DFT results

Formula & System & Functional & Remark & Initial-state Zn 1s binding-energy shift (relative to its element's mean in the defect-free film) [eV] & Initial-state Zn 1s binding-energy shift (relative to the same atom without the defect) [eV] \\
\hline
amorphous InGaZnO4 of low density (5.24 g/cm³) & Zn atom (bonded to 4 O; 3.86 Å from the defect) at an O vacancy holding one H (charge -1; as H on metal; the missing O was bonded to 2 In and 2 Zn; nearest metals In at 1.5 Å, In at 2.1 Å, Zn at 2.5 Å, Zn at 2.6 Å and Ga at 3.9 Å) & r2SCAN & not checked against measurements; a learned potential made the glass; metals trap two of the electrons, and in HSE06 such forms are almost never as stable as charge +1; without the cell's charged background, about 0.2 eV higher per unit of positive charge; with the core hole its sign may differ & 0.05 & 0.09 \\